Computed values

C dangling bond with three Si neighbors and an added F atom near the polar 4H-SiC/SiO₂ interface, 0.9 Å into the 4H-SiC from interface 2, the C face, (000-1), of 4H-SiC against SiO2
functional: r²SCAN
remark: one site in one model; the site was built around H, so may be tight; a lower structure may be missing; not checked against measurements
binding energy (positive if bound) relative to interstitial F 7.3 Å into the 4H-SiC (Fermi level at the VBM of 4H-SiC): 3.37 eV
binding energy (positive if bound) relative to interstitial F 7.3 Å into the 4H-SiC (Fermi level at mid-gap of 4H-SiC): 3.44 eV
binding energy (positive if bound) relative to interstitial F 7.3 Å into the 4H-SiC (Fermi level at the CBM of 4H-SiC): 1.03 eV